Simulation summary

[transition-state theory on rev-vdW-DF2//r2SCAN+rVV10] β-Si3N4(0001) with 6.0 OH/nm² and 6.0 NH/nm², reaction O-[C3H9Si]* + MoO2Cl2 → O-MoOCl2(O[C3H9Si])* at a full inhibitor layer of (dimethylamino)trimethylsilane (bound by SiMe3(NMe2) + H* → SiC3H9* + C2H7N; 2.0 per nm²), less one molecule per cell,, 1.50 nm² cell, gas at 10 Pa (remark: not checked against measurements; an unconfirmed saddle; the slab has a lower form; with estimated vibrations): log10 of the forward rate constant from the adsorbed state (s⁻¹) at 400 °C = -5.9
[RPBE//rev-vdW-DF2] elementary step SiF* + H* → HF* + Si* on Mo3Si(110) with Si termination (remark: not checked against measurements): reaction energy for separately adsorbed reactants and products = 0.91 eV
[RPBE on r2SCAN geometries] Al1 Rh1 (Pm-3m), [001](110) slip, under 3% tensile strain along the plane's normal, counting the work against that constant stress (remark: not checked against measurements): unstable stacking energy, atoms relaxed only perpendicular to the fault plane = 965 mJ/m²
[rev-vdW-DF2] Al(CH3)Cl on Ru(0001) (remark: some starts fell apart, so it may be short-lived): smallest bond length between Al of the adsorbate and Ru of the surface = 2.56 Å, smallest bond length between Cl of the adsorbate and Ru of the surface = 2.47 Å, length of the Al–C bond in the adsorbed state = 1.96 Å, length of the C–H bond in the adsorbed state = 1.10 Å, length of the Al–Cl bond in the adsorbed state = 2.33 Å